According to DFT (PBEsol), Ta₆CuAu (space group P4/mmm, no. 123) (constrained to the Ta₆AgAu lattice) has a N(E) within ~0.4 eV of EF of 0.893 states/eV per atom.

At the optB88-vdW level, SnSiTe3 (space group P-31m) (+1.5% biaxial strain in the (0001) plane, other dimensions held) shows a N(E) within ~0.2 eV of EF of 0.466 states/eV per atom.